DFT results

amorphous Ta2O5 (4.7 OH nm⁻²) after the ligand exchange O-H* + RuCp2 → O-Ru(C5H5)* + CpH, reaction Ru(C5H5)* + H2 → RuH(C5H5)* + H* (with that H on an atom that held the fragment), 1.27 nm² surface unit cell | r2SCAN+rVV10 (remark: one patch of a glass that a learned potential made; the slab has a lower form) | QTAIM charge of the reacting O atom at the transition state -1.25 e | QTAIM charge of the reacting Ru atom at the transition state 0.74 e